Simulation summary

Ga8P5As3 in Pm, +1.5% biaxial strain in the (100) plane
functional: GGA-PBE
first-shell As bond distance (max.): 2.506 Å
strain perpendicular to the (100) plane: -0.731 %

orthorhombic ordered InP₀.₂₅As₀.₇₅ in Pmm2, +1.2% biaxial strain in the (001) plane
functional: GGA-PBEsol
first-shell As bond distance (max.): 2.653 Å
strain perpendicular to the (001) plane: -1.440 %

monoclinic MnFeAs₂O₆ in Cm, +0.5% biaxial strain in the (001) plane
functional: GGA-PBE
first-shell As bond distance (max.): 1.873 Å
strain perpendicular to the (001) plane: -0.951 %

monoclinic ordered NbAs₀.₅P₀.₅ in Pc, -0.75% biaxial strain in the (001) plane
functional: GGA-PBE
first-shell As bond distance (max.): 2.605 Å
strain perpendicular to the (001) plane: 0.712 %

monoclinic Ga₅AlP₅As in Cm, at 1.5 GPa
functional: DFT-LDA
first-shell As bond distance (max.): 2.421 Å
relative volume change: -1.770 %

orthorhombic ordered GaP₀.₅As₀.₅ in Pmn2₁
functional: GGA-PBEsol
first-shell As bond distance (max.): 2.449 Å

monoclinic ordered In₀.₂₅Ga₀.₅Al₀.₂₅As in Pm, +0.8% uniaxial strain along [010]
functional: GGA-PBEsol
first-shell As bond distance (max.): 2.620 Å
mean lateral strain ε_lat: -0.200 %

orthorhombic In₄Al₂N₃As₃ in Pmm2, -3% biaxial strain in the (001) plane
functional: GGA-PBEsol
first-shell As bond distance (max.): 2.606 Å
strain perpendicular to the (001) plane: 4.311 %

monoclinic In₅AlP₂As₄ in Pm, -2.4% biaxial strain in the (001) plane
functional: GGA-PBE
first-shell As bond distance (max.): 2.661 Å
strain perpendicular to the (001) plane: 1.280 %